DFT results

Compound & Space group & System & Functional & Remark & Result \\
\hline
O9 Te4 & R-3, no. 148 & Au atom occupying a Te lattice site (6-fold site), 1 in 8 & DFT-LDA & doubtful: it includes the strain energy of another functional's geometry & substitution energy E_sub 6.5 eV \\
Cr1 Nb1 P1 & P-62m, no. 189 & (10-10) slab, 5.5 Å film & GGA-PBEsol & - & mean density of states in a window of roughly ±0.2 eV centred on EF 0.958 states/eV per atom; spin polarization near the Fermi level -17.87 %; largest atomic spin magnetic moment 1.286 μ_B \\
Ba3 Nb2 O9 Ti1 & P-3m1, no. 164 & neutral Ba vacancy (site 1 of 2), 30-atom cell, from the pure elements & DFT-LDA & doubtful: it includes the strain energy of another functional's geometry & formation energy E_f 4.4 eV \\
Se6 Ti2 Zr1 & - & neutral Ti vacancy in a sheet, 27-atom cell & r2SCAN+D3(BJ) & doubtful & ionization potential (IP) 6.0 eV \\
Cd1 S2 Zn1 & Pmc21, no. 26 & (010) slab, 13.8 Å film & r2SCAN+D3(BJ) & - & ionization potential (IP) 6.1 eV \\
NbCoP & Pnma & - & r2SCAN+rVV10 & - & mean atomic volume 13 Å^3/atom \\
ZrS3 & P21/m & Bi substituting for Zr, 1 in 8 & r2SCAN+D3(BJ) & - & cell spin magnetic moment 0.999 μ_B; largest atomic spin magnetic moment 0.137 μ_B \\
Al2 Ga2 N1 P3 & P1, no. 1 & neutral Al vacancy (next to 2 N), 32-atom cell & r²SCAN & - & maximum change in position of a host atom 0.596 Å \\